First-principles data

SiGe<sub>11</sub> (P3m1, no. 156) was studied in HSE06@PBE, where its calculated highest occupied to lowest unoccupied eigenvalue gap equals 0.000 eV.

A neutral mercury-site vacancy (next to 1 Se and 3 Te) in ordered Hg<sub>0.75</sub>Zn<sub>0.25</sub>Se<sub>0.5</sub>Te<sub>0.5</sub> (P1, no. 1) (32-atom cell) was studied in r2SCAN, where its calculated highest occupied to lowest unoccupied eigenvalue gap equals 0.000 eV.

Within PBE, scandium-site yttrium in MgAgAs-type ScAuSn (25% Y) is found to have a calculated highest occupied to lowest unoccupied eigenvalue gap of 0.138 eV.

Within PW91, a neutral silicon antisite on the germanium site in ordered Si<sub>0.5</sub>Ge<sub>0.25</sub>Sn<sub>0.25</sub> (R3m, no. 160) (28-atom cell) is found to have a calculated highest occupied to lowest unoccupied eigenvalue gap of 0.000 eV.

Within PBEsol, a neutral germanium-site vacancy (site 1 of 2) in ordered Ge<sub>0.375</sub>Si<sub>0.625</sub> (Amm2, no. 38) (32-atom cell) is found to have a calculated highest occupied to lowest unoccupied eigenvalue gap of 0.000 eV.

A neutral sulfur-site vacancy in ordered GaTe<sub>0.5</sub>Se<sub>0.25</sub>S<sub>0.25</sub> (P3m1, no. 156) (32-atom cell) was studied in PBE+D3(BJ), where its calculated highest occupied to lowest unoccupied eigenvalue gap equals 0.161 eV.

Al substituting for Ge in hexagonal-diamond Ge (P63/mmc) (under +2.4% of biaxial strain in the (0001) plane, 6.25% Al) was studied in LDA, where its calculated highest occupied to lowest unoccupied eigenvalue gap equals 0.000 eV.

Carbon-site arsenic in In<sub>2</sub>CTe (R3m, no. 160) (1 in 7) was studied in PBEsol, where its calculated highest occupied to lowest unoccupied eigenvalue gap equals 0.000 eV.

Nitrogen-site oxygen (next to 1 Mg and 3 Sn) in magnesium tin nitride (MgSnN<sub>2</sub>) (P3m1, no. 156) (25% O) was studied in LAK, where its calculated highest occupied to lowest unoccupied eigenvalue gap equals 0.000 eV.

PbSnSSe (R3m) was studied in PBE, where its calculated highest occupied to lowest unoccupied eigenvalue gap equals 0.150 eV.

Within LAK, a neutral nitrogen-site vacancy (site 3 of 3) in In<sub>2</sub>Ga<sub>2</sub>N<sub>3</sub>As (Pm, no. 6) (32-atom cell) is found to have a calculated highest occupied to lowest unoccupied eigenvalue gap of 0.000 eV.

Within PBEsol, a neutral gallium-site vacancy (site 2 of 6) in Ga<sub>6</sub>AsSb<sub>5</sub> (Pm, no. 6) (24-atom cell) is found to have a calculated highest occupied to lowest unoccupied eigenvalue gap of 0.000 eV.

In<sub>5</sub>AlAs<sub>6</sub> (P3m1, no. 156) was studied in LDA, where its calculated highest occupied to lowest unoccupied eigenvalue gap equals 0.000 eV.

A neutral Zn interstitial in Zn6SSe4Te (P3m1) (36-atom cell) was studied in PBEsol, where its calculated highest occupied to lowest unoccupied eigenvalue gap equals 0.285 eV.

Within PBEsol, LiAsSe<sub>2</sub> (C2/m, no. 12) is found to have a calculated highest occupied to lowest unoccupied eigenvalue gap of 0.152 eV.

Within PBE, cadmium-site gallium (site 3 of 6) in Cd<sub>6</sub>Se<sub>5</sub>Te (P3m1, no. 156) (1 in 18) (remark: doubtful: the moment doesn't fit the electron count, so bands are partly filled on this k-mesh) is found to have a calculated highest occupied to lowest unoccupied eigenvalue gap of 0.000 eV.